DFT results

Compound & Space group & System & Theory & Result \\
\hline
Hf$_{3}$CrAl$_{3}$Ge$_{2}$ & P31m & - & PBEsol+DMFT & largest lasting moment of a d shell in the paramagnet 0.624 μB; largest instantaneous moment of a d shell 2.081 μB \\
K$_{2}$SO$_{3}$ & P$\bar{3}$m1 & - & HISS & calculated widest gap near the Fermi level 7.062 eV; calculated gap between filled and empty levels 7.062 eV \\
Ba$_{5}$AgZn$_{4}$ (101) surface & P4/mmm & 11.8 Å thick & optB88-vdW & density of states within about 0.2 eV of the Fermi level 0.820 states/eV per atom \\
VCo2B4 & Immm & - & HSE & density of states within about 0.4 eV of the Fermi level 0.205 states/eV per atom \\